{"compound": "Al3Sc", "space_group": "Pm-3m", "system": "Fe on Al's site at the coherent twin boundary on (111)", "method": "RPBE on r²SCAN geometries", "remark": "not checked against measurements", "E_seg at the site nearest the fault plane, negative for binding [eV]": -0.094}
{"compound": "diamond cubic Si", "system": "Al-vacancy complex, charge 0, spin 1/2, about C2h symmetry, nucleus: Si with 3 Si at 2.36 to 2.40 Å and 1 Al at 2.77 Å, with the most spin, mean of 2 alike", "method": "PBEsol on HSE06 geometries", "remark": "sensitive to the k-mesh", "N↑ − N↓ in the atom's Voronoi cell [electrons]": 0.127}
{"compound": "SiClI₂ + Br channel of gas-phase SiClBrI₂ dissociation", "method": "CCSD(T)//ωB97X-D3(BJ)", "remark": "not checked against measurements", "bond dissociation energy (BDE) at 0 K [eV]": 3.65}
{"compound": "bare W(110)", "system": "reaction HfCl4 → HfCl3* + Cl* at a full inhibitor layer of benzotriazole (bound by benzotriazole → C6H5N3*; 2.0 per nm²), less one molecule per cell,, 1.48 nm² cell, gas at 10 Pa", "method": "transition-state theory on rev-vdW-DF2//r²SCAN+rVV10", "remark": "not checked against measurements; with estimated vibrations", "Arrhenius activation energy of the reaction from the adsorbed state at 250 °C [eV]": 0.47, "common logarithm of the forward reaction rate coefficient (per second, from the adsorbed state) at 250 °C": 8.6, "log10 of the back-reaction rate constant in s⁻¹ at 250 °C": 12.5, "base-10 logarithm of the per-site forward rate in s⁻¹ at 250 °C, assuming no reverse reaction": 4.1}